DFT results

## α-cristobalite SiO2(101) surface with 4.9 single silanol groups per nm², band of the rock of CH3 bonded to N (mixed with the antisymmetric deformation of CH3 bonded to N; the highest in wavenumber of 3 such; 3 modes per cell) at the reacting site after the step Ge-O-H* + Hf(NMe2)4 → Ge-O-Hf(NMe2)3* + HNMe2 (earlier: GeCl4 binds at O-H and loses Cl as HCl, then H2O replaces the grafted group's Cl with OH, releasing HCl (three times)), lateral cell size 1.6 nm²
r2SCAN+rVV10 results
remark: not checked against measurements; the product may have lower forms
infrared intensity (per cell, field normal to the surface): 18 km/mol